Simulation summary

r2SCAN+U gives monoclinic Mn3O2F4 (space group C2) a 3d-projected electron count per Mn site in the occupied bands of 4.9, a mean energy of the filled manganese 3d states measured from the valence band edge of -3.81 eV, a 2p-projected electron count per O site in the occupied bands of 5.1, a mean energy of the filled oxygen 2p states measured from the valence band edge of -3.73 eV, a 2p-projected electron count per F site in the occupied bands of 5.7 and a mean energy of the filled fluorine 2p states measured from the valence band edge of -5.60 eV.

r2SCAN+U gives RbNa7Co2O6 (space group C2/m) an elastic stiffness constant C11 of 78.2 GPa, an elastic stiffness constant C12 of 38.9 GPa, an elastic stiffness constant C13 of 32.3 GPa, an elastic stiffness constant C22 of 92.2 GPa, an elastic stiffness constant C23 of 24.6 GPa and an elastic stiffness constant C33 of 98.9 GPa.

DFT-r2SCAN gives LaCuAg (space group C2/m) a 450 nm reflectance of 44 %, a 550 nm reflectance of 53 %, a 633 nm reflectance of 58 % and a 650 nm reflectance of 58 %.

r2SCAN+rVV10 predicts that cubic potassium rhenium chloride KReCl6 (space group F-43m) has a 3p-projected electron count per K site in the occupied bands of 6.0, a centre of gravity of the occupied K 3p states with respect to the Fermi energy of -12.59 eV, a 5d-projected electron count per Re site in the occupied bands of 4.8, a centre of gravity of the occupied Re 5d states with respect to the Fermi energy of -3.87 eV, a 3p-projected electron count per Cl site in the occupied bands of 5.3 and a centre of gravity of the occupied Cl 3p states with respect to the Fermi energy of -2.78 eV.